Calculated properties

formula & space group & case & functional & remark & result & measured \\
\hline
V9Nb4 & R-3m & - & GGA-PBEsol & - & average volume per atom 14.6 Å³ per atom & - \\
ordered Ba1.5Sr0.5GeO4 & Amm2 & - & mBJ & - & electron effective mass m* 0.51 m_e & - \\
CrN & I4/mmm & -3% uniaxial strain along [100], other dimensions held & r²SCAN & - & net magnetic moment μ 0.00 μ_B/atom & - \\
wurtzite GaAs & P6_3mc & +1.8% shear strain between [0001] and [1-100] & GGA-PBEsol & - & electron effective mass m* 0.03 m_e & unstrained GaAs (phase not stated): electron mass = 0.067 m_e (isotropic) \\
Al4PNSb2 & I-42m & - & r²SCAN & - & heat of formation -0.45 eV per atom & - \\
ordered Cd0.2Hg0.8Se0.2Te0.8 & Imm2 & -2% biaxial strain in the (001) plane & MACE-MPA-0 (machine-learned potential) & - & E(ε) − E(0) 3.352 meV per atom; average of the two in-plane principal stresses (tension taken as positive) -0.756 GPa & - \\
Pd3Te2 & Cmcm & - & PBEsol+DMFT & - & largest screened d-shell local moment in the paramagnetic phase 0.032 μB; maximum short-time (τ = 0) d-shell moment 0.735 μB; m*/m_band 1.040 & - \\
CsTaF6 & R-3m & - & OFR2 & doubtful & electron effective mass m* 7.57 m_e & - \\
ordered Hf0.5Ti0.5Zr2Si2 & P4/m & +2% biaxial strain in the (001) plane & HSE & - & D(E) averaged from about 0.2 eV below to about 0.2 eV above EF 0.635 states/eV per atom; E(ε) − E(0) 12.16 meV per atom; average of the two in-plane principal stresses (tension taken as positive) 5.055 GPa & - \\
Mg2Y2Pt3 & R-3m & - & OFR2 & doubtful: it includes the strain energy of another functional's geometry & heat of formation -0.96 eV per atom & - \\
Mg2VO3 & Immm & +2% uniaxial strain along [010], other dimensions held & GGA-PBEsol & - & electron effective mass m* 0.38 m_e & - \\
CsInSe & P4/nmm & - & M08-HX & - & calculated direct band gap 2.877 eV; median of the optical transition energies 5.891 eV & - \\